{"compound": "tetragonal TiNi₂Cu(110) surface", "space_group": "P4/mmm", "system": "6.4 Å film", "method": "HSE12", "work function [eV]": 4.59}
{"compound": "tetragonal FeCo₂Pt₅Ni₂", "space_group": "P4/mmm", "method": "DFT-r2SCAN", "polycrystalline shear wave velocity [km/s]": 2.534, "Debye temperature from elastic wave velocities [K]": 355.4}
{"compound": "orthorhombic HfTi₃N", "space_group": "Pmn2₁", "system": "neutral missing nitrogen atom, 30-atom cell", "method": "DFT-PBEsol", "DOS within ~0.4 eV of E_F [states/eV per atom]": 0.914}
{"compound": "hexagonal Sc₈Se", "space_group": "P-62m", "system": "neutral missing scandium atom (13-fold site), 27-atom cell", "method": "DFT-r2SCAN", "DOS within ~0.4 eV of E_F [states/eV per atom]": 1.141}
{"compound": "Ta₆Co₇ μ phase", "system": "zinc atom occupying a cobalt lattice site (6-fold site), 1 in 28", "method": "r2SCAN+rVV10", "substitution energy E_sub [eV]": -0.14}
{"compound": "TiGa₂", "system": "(001) film, about 12 Å thick, with In for the outermost Ga", "method": "DFT-PBEsol", "mean nearest-neighbor separation [Å]": 2.684, "distance between the outermost atomic planes [Å]": 11.04, "minimum distance d_min from a substitution site to any atom in the rest of the slab [Å]": 2.830}
{"compound": "chalcopyrite cadmium germanium arsenide", "system": "antimony atom occupying an arsenic lattice site, 1 in 16", "method": "PBE0", "theoretical maximum bandgap in the neighbourhood of the Fermi energy [eV]": 0.965, "theoretical electronic gap between occupied and empty levels [eV]": 0.965, "experiment": "undoped CdGeAs2 (I-42d): band gap 0.53 eV (0 K)"}
{"compound": "orthorhombic ScPdAg", "space_group": "Cmcm", "method": "vdW-DF-cx", "V/N [Å^3/atom]": 17.2}
{"compound": "monoclinic Zn₄SeTe₃", "space_group": "Cm", "method": "DFT-r2SCAN", "polycrystalline shear modulus in the Voigt-Reuss-Hill approximation [GPa]": 26.25, "Hill-averaged Young's modulus [GPa]": 67.58, "isotropic Poisson ratio (VRH)": 0.287, "longitudinal wave speed c_L in a polycrystal [km/s]": 3.963, "polycrystalline shear wave velocity [km/s]": 2.165, "Debye temperature from elastic wave velocities [K]": 240.2}
{"compound": "rhombohedral Au₃Al₂", "space_group": "R-3m", "system": "neutral gold self-interstitial, 35-atom cell", "method": "optB88-vdW", "DOS within ~0.4 eV of E_F [states/eV per atom]": 0.309}
{"compound": "monoclinic LaCr₄Al₈", "space_group": "C2/m", "system": "cadmium atom occupying an aluminum lattice site (14-fold site), 1 in 16", "method": "DFT (LDA)", "remark": "doubtful", "DOS within ~0.4 eV of E_F [states/eV per atom]": 0.836, "spin polarization around the Fermi energy [%]": -0.40, "net spin magnetisation per cell [μ_B]": 0.437, "largest on-site spin moment [μ_B]": 0.906}
{"compound": "rhombohedral LaCuO₃", "method": "PBEsol+U", "DOS within ~0.4 eV of E_F [states/eV per atom]": 0.257}
{"compound": "tetragonal Pt₂AuGa₂(100) surface", "space_group": "P4/mbm", "system": "11.1 Å film", "method": "MS-B86bl", "DOS within ~0.2 eV of E_F [states/eV per atom]": 0.291}
{"compound": "C3NH5Br", "space_group": "P-1", "system": "sheet, 2 layers", "method": "DFT-r2SCAN", "electron affinity (EA) [eV]": 2.93}
{"compound": "cubic ZrAu₂Ga(110) surface", "space_group": "Fm-3m", "system": "9.3 Å film", "method": "DFT-r2SCAN", "work function [eV]": 4.66}
{"compound": "tetragonal CaZnIn₅", "space_group": "P4/mmm", "system": "yttrium atom occupying a calcium lattice site, 1 in 4", "method": "r2SCAN+SOC", "DOS within ~0.4 eV of E_F [states/eV per atom]": 0.370}
{"compound": "monoclinic potassium dithiomolybdate", "space_group": "C2/c", "system": "neutral molybdenum self-interstitial, 28-atom cell, from the pure elements", "method": "DFT-PBEsol", "formation enthalpy [eV]": 3.42}
{"compound": "triclinic AgTl₂AsSe₄", "space_group": "P1", "system": "neutral arsenic on the thallium site (next to 1 Ag, 1 As, 6 Se and 2 Tl), 32-atom cell, from the pure elements", "method": "MACE-MPA-0 (machine-learned potential)", "formation enthalpy [eV]": 1.20}
{"compound": "tetragonal Ag₂CuSnSe₄", "space_group": "I-4", "system": "neutral copper on the tin site, 32-atom cell, from the pure elements", "method": "DFT-PBEsol", "formation enthalpy [eV]": 1.66}
{"compound": "V4GaC3", "space_group": "P63/mmc", "system": "S substituting for C (site 1 of 2), 16.7% S", "method": "PBEsol+DMFT", "maximum long-time d-shell magnetic moment in the paramagnetic phase [μ_B]": 0.237, "maximum equal-time d-shell moment [μ_B]": 1.798}
{"compound": "HfTa2MoC3", "space_group": "R3m", "system": "Nb substituting for Ta (site 1 of 2), 1 in 8", "method": "DFT-r2SCAN", "DOS within ~0.4 eV of E_F [states/eV per atom]": 0.271}
{"compound": "tetragonal ZrTiCoPd", "space_group": "P4mm", "method": "EAM (force field)", "remark": "doubtful: it relaxed to a cell whose proportions differ from the given one's by over 8%", "bulk modulus K [GPa]": 145}
{"compound": "tetragonal Pt₃Zn₂", "space_group": "P4/mmm", "method": "DFT-HSE06", "remark": "doubtful: it includes the strain energy of another functional's geometry", "formation energy from the elements [eV per atom]": -0.58}
{"compound": "tetragonal RhCu₄Zn₅(101) surface", "space_group": "P4/mmm", "system": "11.6 Å film", "method": "HSEsol", "theoretical E_gap [eV]": 0.00}
{"compound": "CsNa2H2F", "space_group": "Immm", "system": "neutral H vacancy, 30-atom cell", "method": "BEEF-vdW", "net spin magnetisation per cell [μ_B]": 1, "largest on-site spin moment [μ_B]": 0.018}
{"compound": "orthorhombic BaLa₂Te₄", "space_group": "Cmcm", "system": "antimony atom occupying a tellurium lattice site (next to 2 Ba and 2 La), 1 in 16", "method": "DFT-r2SCAN", "substitution energy E_sub [eV]": 2.33}
{"compound": "InGaF6", "space_group": "P-31c", "system": "neutral In-on-Ga antisite, 48-atom cell", "method": "DFT-HSE06", "theoretical maximum bandgap in the neighbourhood of the Fermi energy [eV]": 6.854, "theoretical electronic gap between occupied and empty levels [eV]": 6.854}
{"compound": "monoclinic Sn₂Si₅GeC₂", "space_group": "Cm", "method": "DFT-r2SCAN", "V/N [Å^3/atom]": 17.9}
{"compound": "Y2ZnSb4", "space_group": "P-4m2", "system": "neutral Sb vacancy (site 2 of 3), 28-atom cell, from the pure elements", "method": "SG4", "remark": "doubtful: it includes the strain energy of another functional's geometry", "formation enthalpy [eV]": 1.39}
{"compound": "tetragonal YNb₂Ru₃", "space_group": "P4/mmm", "method": "HSE12", "theoretical E_gap [eV]": 0.00}
{"compound": "cubic ScTaRuFe", "space_group": "F-43m", "system": "tungsten atom occupying a tantalum lattice site, 1 in 8", "method": "OFR2", "DOS within ~0.4 eV of E_F [states/eV per atom]": 0.554}
{"compound": "monoclinic Al₆AsSb₅", "space_group": "C2", "method": "HSE12", "theoretical minimum direct energy gap [eV]": 1.927, "reciprocal of the direction-averaged inverse hole effective mass [m_0]": 0.211}